Q: What does r2SCAN meta-GGA give for La32Co2Ni22Rh8C in Fmm2 (no spin)?
A: The volume is 23 Å³ per atom.

Q: What does HSE06 hybrid DFT give for orthorhombic lanthanum yttrium oxide?
A: The calculated E_g (direct) is 6.34 eV.

Q: What does r2SCAN meta-GGA give for the (114) surface of In8Cu7NaTe16 in I-4?
A: The surface formation energy is 0.4 J m-2.

Task: estimate the HSE06 hybrid DFT result for GaSiSe in R-3m.
Answer: calculated E_g (direct) 1.66 eV and calculated band gap including spin-orbit coupling 1.64 eV

Q: What does r2SCAN meta-GGA give for WCaSrBaO6 in Cm?
A: The volume is 14 Å³ per atom.

Experimentally, Mo2N (phase not stated) has a formation enthalpy of -19.5 kcal/mol (298.15 K, combustion calorimetry).
Task: estimate the r2SCAN meta-GGA result for dimolybdenum nitride in P63/mmc.
Answer: E_form -0.3 eV per atom

Q: What does r2SCAN meta-GGA give for the (301) surface of Cu5Au4 in I4/mmm?
A: The surface formation energy is 1.2 J m-2.

Q: What does r2SCAN meta-GGA give for LiPb2NiO6 in P1?
A: The volume is 12 Å³ per atom.

Q: What does TASK give for CdAg2SiTe3Se in P1?
A: The calculated energy difference ΔE_g between the smallest direct and fundamental band gaps in TASK is 0.00 eV.

Task: estimate the r2SCAN meta-GGA result for the (210) surface of Rh4ScSi2 in Pnma.
Answer: work function 3.9 eV

Task: estimate the r2SCAN meta-GGA result for GdTaO4 in P2/c.
Answer: elongation of the equilibrium crystal habit 1.43, flatness of the equilibrium crystal shape 1.184, percentage of total facet area from the dominant form in the equilibrium morphology 42 %, area-weighted mean surface energy from the Wulff construction 1.02 J m-2, ΔE_f (5 nm particle) -3.403 eV per atom and sphericity of the Wulff shape 0.88

Task: estimate the r2SCAN meta-GGA result for the (213) surface of Mn5SiB2 in I4/mcm.
Answer: surface formation energy 2.3 J m-2

In the lab, Mg (P63/mmc) shows a density of 1.74 g/cm³ (cast) and a cohesive energy of 1.53 eV per atom.
Q: What does r2SCAN+rVV10 give for magnesium in P4132?
A: The density ρ is 1.76 g/cm3, the cohesion energy is 1.78 eV per atom and the density of states at the Fermi energy is 0.385 per eV per atom.

Q: What does r2SCAN+rVV10 give for Y3GeN2 in P63/mmc?
A: The density ρ is 5.81 g/cm3, the energy above the lowest-energy combination of other phases is 107 meV per atom, the cohesion energy is 6.03 eV per atom and the density of states at the Fermi energy is 0.17 per eV per atom.

Task: estimate the r2SCAN meta-GGA result for PtCaSb in Pnma.
Answer: bulk modulus B_0 91 GPa

Task: estimate the HSE06+D3 result for NSF3 in Pnma.
Answer: calculated E_g (direct) 6.37 eV, density ρ 2.19 g/cm3 and energy above the lowest-energy combination of other phases 468 meV per atom

Q: What does DD-r2SCANH with spin-orbit coupling give for Ge3As2P in C2/m?
A: The calculated bandgap is 1.5 eV.

Q: What does r2SCAN meta-GGA give for NiLaSi2 in Cmcm?
A: The modulus of rigidity is 71 GPa and the Young's modulus (Y) is 177 GPa.

Task: estimate the r2SCAN+rVV10 result for the (110) surface of Hg2Ti4N in Fd-3m.
Answer: surface formation energy 1.8 J m-2

Task: estimate the r2SCAN meta-GGA result for ZrMn6GaSi5 in P-6m2.
Answer: bulk modulus B_0 163 GPa

Task: estimate the RPBE result for the (0001) surface of GaTi6Ge in P-6m2 (remark: on the Ti3Ga side of (0001), with the saddle 0.28 eV below the gas).
Answer: dissociative adsorption barrier of gas-phase H2O (RPBE) 0.00 eV

Task: estimate the r2SCANh result for PdPr2O4 in Cmce (remark: 4f levels left out).
Answer: calculated bandgap 1.1 eV

Q: What does r2SCAN meta-GGA give for the V_N⁰ defect in AgTi3N in Pm-3m (N-rich)?
A: The defect formation energy is 5.0 eV.

Task: estimate the r2SCAN meta-GGA result for AgPt15Si8 in I-4m2.
Answer: volume 16 Å³ per atom

Q: What does r2SCAN+rVV10 give for LiWO3 in R3c?
A: The volume is 10 Å³ per atom.

Task: estimate the GGA-PBEsol result for Y4Se3S2 in C2/m.
Answer: E_form -2.0 eV per atom

Task: estimate the HSE06 hybrid DFT result for MgSnAs2O8 in C2/m.
Answer: calculated E_g (direct) 3.82 eV, calculated band gap including spin-orbit coupling 3.80 eV, density ρ 4.68 g/cm3 and energy above the lowest-energy combination of other phases 22 meV per atom

Task: estimate the r2SCAN meta-GGA result for In5Hf2 in P4/mbm.
Answer: net magnetization 0.0 μ_B/atom

Q: What does HSE06 hybrid DFT give for Ra3In2(PO4)4 in P21/c?
A: The calculated E_g (direct) is 5.65 eV, the calculated band gap including spin-orbit coupling is 5.66 eV, the density ρ is 5.77 g/cm3 and the energy above the lowest-energy combination of other phases is -21 meV per atom.

Task: estimate the r2SCAN+rVV10 result for InAl2P3 in Cc.
Answer: E_form -0.6 eV per atom

Q: What does r2SCAN+rVV10 give for Zn3Cd12PbSe16 in I-43m?
A: The volume is 28 Å³ per atom.

Task: estimate the r2SCAN meta-GGA result for a dilute In solute in W3Mo in Fm-3m.
Answer: ΔH_sol(In) 1.49 eV, solution energy of In at the solubility limit 1.56 eV, lattice volume change per dissolved indium atom 3.5 Å³ and In–vacancy binding energy 0.64 eV